Computed values

- In₃GaAl₂N₆ in No. 156: PET-MAD-S 1.6+D3(BJ) (machine-learned potential) heat of formation -0.66 eV/atom
- ScTaO4 in Cmmm: HISS cell volume per atom 11.7 A^3/atom
- Cs2SnP2 in Ibam: HSE06 hybrid DFT isotropic aggregate VS 1.392 km/s, θD^el 138.2 K
- GaAl2N3 in Cmc21: PET-OMAD-S (machine-learned potential) Voigt–Reuss–Hill shear modulus 108.4 GPa, Young's modulus (Voigt–Reuss–Hill average) 273.5 GPa, Voigt-Reuss-Hill Poisson ratio ν_VRH 0.261, theoretical Vickers hardness (Hv, empirical model) 16.37 GPa, polycrystalline longitudinal sound velocity 8.879 km/s, isotropic aggregate VS 5.046 km/s
- KInSTe in No. 9: r2SCAN+SOC me* 0.32 mₑ
- SbGa₃Se₄TeS in No. 8: r2SCAN+SOC calculated Eg 0.95 eV
- BaCuAgSnS₃Se in No. 1: PET-MAD-S 1.6 (machine-learned potential) (remark: doubtful: the cell and its end members may not have kept one structure) ΔH_mix relative to BaAg₂SnS₃Se (P1) and BaCu₂SnS₃Se (P1) 4.074 meV per atom
- Rb₂RuO₂Cl₄ in No. 139: r2SCAN meta-GGA (remark: doubtful) hole effective mass (harmonic mean over directions) 3.023 mₑ
- delafossite LaCuO2 in R-3m, +2% uniaxial strain along [11-20]: HSE06 hybrid DFT average transverse strain -0.543 %
- RbNa₂H₃ in No. 71, uniaxial strain ε = +1.5% along [001]: rSCAN energy relative to the unstrained structure 0.276 meV per atom, uniaxial normal stress (compression negative) 0.466 GPa
- SnPb₄Se₂Te₃ in No. 160: BLYP (remark: doubtful) me* 0.13 mₑ
- HfTi₃N₄Br₄ in No. 6: r2SCAN+D3(BJ) density ρ 5.793 g/cm3, nearest-neighbor distance averaged over all atoms 2.258 angstrom, lattice constant a 6.016 angstrom, cell parameter along the b axis 3.479 angstrom, c-axis length 9.763 angstrom, conventional-cell β 101.8 degrees